First-principles data

| Compound | Space group | Method | Result |
|---|---|---|---|
| Zr2NiRu | P4/mmm, No. 123 | DFT-r2SCAN | plasma frequency 3.29 eV; rms Fermi velocity 3.72 ×10⁵ m/s; resistivity times mean free path 19.4 ×10⁻¹⁶ Ω m²; lowest plasma frequency 3.27 eV; highest plasma frequency 3.33 eV; resistivity times mean free path along best axis 17.1 ×10⁻¹⁶ Ω m² |
| HoAgSn | P6_3mc, No. 186 | DFT-r2SCAN | plasma frequency 1.96 eV; rms Fermi velocity 5.37 ×10⁵ m/s; resistivity times mean free path 74.9 ×10⁻¹⁶ Ω m²; lowest plasma frequency 1.35 eV; highest plasma frequency 2.21 eV; resistivity times mean free path along best axis 61.4 ×10⁻¹⁶ Ω m² |
| V2Co2Pt | P4/mbm | DFT-r2SCAN | plasma frequency 2.32 eV; rms Fermi velocity 2.65 ×10⁵ m/s; resistivity times mean free path 27.8 ×10⁻¹⁶ Ω m²; lowest plasma frequency 1.96 eV; highest plasma frequency 2.92 eV; resistivity times mean free path along best axis 18.1 ×10⁻¹⁶ Ω m² |
| RhCuZn2 | I4/mmm, No. 139 | DFT-r2SCAN | plasma frequency 6.77 eV; rms Fermi velocity 9.45 ×10⁵ m/s; resistivity times mean free path 10.3 ×10⁻¹⁶ Ω m²; lowest plasma frequency 5.77 eV; highest plasma frequency 8.42 eV; resistivity times mean free path along best axis 6.61 ×10⁻¹⁶ Ω m² |
| SrMg2Au2Zn2 | R-3m, No. 166 | DFT-r2SCAN | plasma frequency 5.81 eV; rms Fermi velocity 8.04 ×10⁵ m/s; resistivity times mean free path 12.8 ×10⁻¹⁶ Ω m²; lowest plasma frequency 3.91 eV; highest plasma frequency 6.55 eV; resistivity times mean free path along best axis 10.4 ×10⁻¹⁶ Ω m² |
| Co3Al4 | R-3m, No. 166 | DFT-r2SCAN | plasma frequency 5.24 eV; rms Fermi velocity 6.30 ×10⁵ m/s; resistivity times mean free path 14.9 ×10⁻¹⁶ Ω m²; lowest plasma frequency 4.63 eV; highest plasma frequency 5.52 eV; resistivity times mean free path along best axis 13.3 ×10⁻¹⁶ Ω m² |
| Pd14PtZn | Amm2, No. 38 | DFT-r2SCAN | plasma frequency 4.41 eV; rms Fermi velocity 2.98 ×10⁵ m/s; resistivity times mean free path 9.53 ×10⁻¹⁶ Ω m²; lowest plasma frequency 3.60 eV; highest plasma frequency 4.81 eV; resistivity times mean free path along best axis 8.46 ×10⁻¹⁶ Ω m² |
| Ni4Zn5 | I4/mmm, No. 139 | DFT-r2SCAN | plasma frequency 4.78 eV; rms Fermi velocity 4.31 ×10⁵ m/s; resistivity times mean free path 10.4 ×10⁻¹⁶ Ω m²; lowest plasma frequency 4.41 eV; highest plasma frequency 5.44 eV; resistivity times mean free path along best axis 7.85 ×10⁻¹⁶ Ω m² |
| AgPtTe4 | C2/m, No. 12 | r2SCAN+rVV10 | plasma frequency 4.41 eV; rms Fermi velocity 6.68 ×10⁵ m/s; resistivity times mean free path 18.2 ×10⁻¹⁶ Ω m²; lowest plasma frequency 3.88 eV; highest plasma frequency 4.82 eV; resistivity times mean free path along best axis 16.0 ×10⁻¹⁶ Ω m² |
| Y5Rh | C2/m, No. 12 | DFT-r2SCAN | plasma frequency 2.22 eV; rms Fermi velocity 2.72 ×10⁵ m/s; resistivity times mean free path 28.9 ×10⁻¹⁶ Ω m²; lowest plasma frequency 1.72 eV; highest plasma frequency 2.84 eV; resistivity times mean free path along best axis 19.0 ×10⁻¹⁶ Ω m² |
| CaRhAg | Imma, No. 74 | DFT-r2SCAN | plasma frequency 3.76 eV; rms Fermi velocity 3.79 ×10⁵ m/s; resistivity times mean free path 14.5 ×10⁻¹⁶ Ω m²; lowest plasma frequency 3.08 eV; highest plasma frequency 4.64 eV; resistivity times mean free path along best axis 10.9 ×10⁻¹⁶ Ω m² |
| HfTiMoRh | F-43m | DFT-r2SCAN | plasma frequency 5.07 eV; rms Fermi velocity 4.66 ×10⁵ m/s; resistivity times mean free path 10.2 ×10⁻¹⁶ Ω m² |